[r²SCAN + spin-orbit coupling] lithium strontium technetium hydride LiSr2TcH6 in P-3m1, #164: valence-band spin splitting = 0.00 meV, spin-splitting coefficient α_VB = 0.00 eV Å, spin splitting of the conduction band = 0.00 meV, SOC-induced spin-splitting parameter α (conduction band) = 0.00 eV Å
[r²SCAN + spin-orbit coupling] AgInI2 in C2/m: valence-band spin splitting = 0.00 meV, spin-splitting coefficient α_VB = 0.00 eV Å, spin splitting of the conduction band = 0.00 meV, SOC-induced spin-splitting parameter α (conduction band) = 0.00 eV Å
[r²SCAN + spin-orbit coupling] Zn3TeO6 in C2/c, #15: valence-band spin splitting = 0.00 meV, spin-splitting coefficient α_VB = 0.00 eV Å, spin splitting of the conduction band = 0.00 meV, SOC-induced spin-splitting parameter α (conduction band) = 0.00 eV Å
[r²SCAN + spin-orbit coupling] In2LiAsO6 in R3, #146: valence-band spin splitting = 7 meV, spin splitting of the conduction band = 0.00 meV
[r²SCAN + spin-orbit coupling] Sr2LaTaO6 in C2/m: valence-band spin splitting = 0.00 meV, spin-splitting coefficient α_VB = 0.00 eV Å, spin splitting of the conduction band = 0.00 meV, SOC-induced spin-splitting parameter α (conduction band) = 0.00 eV Å
[r²SCAN + spin-orbit coupling] strontium zinc aluminum oxide Sr3ZnAl4O10 in Pca2_1, #29: valence-band spin splitting = 3 meV, spin splitting of the conduction band = 0.00 meV
[r²SCAN + spin-orbit coupling] silver copper tantalum sulfide AgCu2TaS4 in I-42m, #121: valence-band spin splitting = 0.00 meV, spin splitting of the conduction band = 0.00 meV
[r²SCAN + spin-orbit coupling] CaBi2NiO6 in P21/c: valence-band spin splitting = 0.00 meV, spin-splitting coefficient α_VB = 0.00 eV Å, spin splitting of the conduction band = 0.00 meV, SOC-induced spin-splitting parameter α (conduction band) = 0.00 eV Å
[r²SCAN + spin-orbit coupling] CsRbSiSeS2 in C2/m: valence-band spin splitting = 0.00 meV, spin-splitting coefficient α_VB = 0.00 eV Å, spin splitting of the conduction band = 0.00 meV, SOC-induced spin-splitting parameter α (conduction band) = 0.00 eV Å
[r²SCAN + spin-orbit coupling] barium lead chloride BaPb3Cl8 in I4/mmm, #139: valence-band spin splitting = 0.00 meV, spin-splitting coefficient α_VB = 0.00 eV Å, spin splitting of the conduction band = 0.00 meV, SOC-induced spin-splitting parameter α (conduction band) = 0.00 eV Å
[r²SCAN + spin-orbit coupling] C9H3BCl4F2N2 in P-1, #2: valence-band spin splitting = 0.00 meV, spin-splitting coefficient α_VB = 0.00 eV Å, spin splitting of the conduction band = 0.00 meV, SOC-induced spin-splitting parameter α (conduction band) = 0.00 eV Å
[r²SCAN + spin-orbit coupling] UNa2B2O7 in C2/c, #15: valence-band spin splitting = 0.00 meV, spin-splitting coefficient α_VB = 0.00 eV Å, spin splitting of the conduction band = 0.00 meV, SOC-induced spin-splitting parameter α (conduction band) = 0.00 eV Å
[r²SCAN + spin-orbit coupling] Sn2Cs3I2Br5 in I4/mmm, #139: valence-band spin splitting = 0.00 meV, spin-splitting coefficient α_VB = 0.00 eV Å, spin splitting of the conduction band = 0.00 meV, SOC-induced spin-splitting parameter α (conduction band) = 0.00 eV Å
[r²SCAN + spin-orbit coupling] C36H16F10O2 in P-1: valence-band spin splitting = 0.00 meV, spin-splitting coefficient α_VB = 0.00 eV Å, spin splitting of the conduction band = 0.00 meV, SOC-induced spin-splitting parameter α (conduction band) = 0.00 eV Å
[r²SCAN + spin-orbit coupling] LuCs2P2S7 in C2, #5: valence-band spin splitting = 7 meV, spin splitting of the conduction band = 5 meV
[r²SCAN + spin-orbit coupling] In5IBr4 in C2/m: valence-band spin splitting = 0.00 meV, spin-splitting coefficient α_VB = 0.00 eV Å, spin splitting of the conduction band = 0.00 meV, SOC-induced spin-splitting parameter α (conduction band) = 0.00 eV Å
[r²SCAN + spin-orbit coupling] Pb2RhF7 in P21/c: valence-band spin splitting = 0.00 meV, spin-splitting coefficient α_VB = 0.00 eV Å, spin splitting of the conduction band = 0.00 meV, SOC-induced spin-splitting parameter α (conduction band) = 0.00 eV Å
[r²SCAN + spin-orbit coupling] Rb2PbSnSb2 in P3m1: valence-band spin splitting = 170 meV, spin splitting of the conduction band = 160 meV, SOC-induced spin-splitting parameter α (conduction band) = 1.9 eV Å
[r²SCAN + spin-orbit coupling] SrMo2O11Se2 in P-1, #2: valence-band spin splitting = 0.00 meV, spin-splitting coefficient α_VB = 0.00 eV Å, spin splitting of the conduction band = 0.00 meV, SOC-induced spin-splitting parameter α (conduction band) = 0.00 eV Å
[r²SCAN + spin-orbit coupling] silver platinum oxide AgPtO2 in C2/m, #12: valence-band spin splitting = 0.00 meV, spin-splitting coefficient α_VB = 0.00 eV Å, spin splitting of the conduction band = 0.00 meV, SOC-induced spin-splitting parameter α (conduction band) = 0.00 eV Å
[r²SCAN + spin-orbit coupling] C20H19NO4S in P1, #1: valence-band spin splitting = 0.00 meV, spin splitting of the conduction band = 0.00 meV
[r²SCAN + spin-orbit coupling] C-type GaP3O9 in Cc, #9: valence-band spin splitting = 0.00 meV, spin splitting of the conduction band = 0.00 meV
[r²SCAN + spin-orbit coupling] K3YTa2O8 in P-3m1: valence-band spin splitting = 0.00 meV, spin-splitting coefficient α_VB = 0.00 eV Å, spin splitting of the conduction band = 0.00 meV, SOC-induced spin-splitting parameter α (conduction band) = 0.00 eV Å
[r²SCAN + spin-orbit coupling] sodium strontium arsenide NaSrAs in Pnma, #62: valence-band spin splitting = 0.00 meV, spin-splitting coefficient α_VB = 0.00 eV Å, spin splitting of the conduction band = 0.00 meV, SOC-induced spin-splitting parameter α (conduction band) = 0.00 eV Å